DFT results

## Pd2Ni4ZnCd5 (space group I4/mmm, no. 139), at 3 GPa
r²SCAN results
density of states N(E) averaged over approximately E_F ± 0.4 eV: 0.385 states/eV per atom

## tetragonal zircon bismuth vanadate
r²SCAN results
compression modulus: 125 GPa
experimental value: BiVO4 (C2/c): bulk modulus 150 GPa

## SnPtS2Se2 (space group C2/m, no. 12)
HISS+SOC results
computed bandgap: 1.38 eV

## HgSbOSe (space group C2, no. 5)
HSE06 results
computed minimum direct band gap: 1.865 eV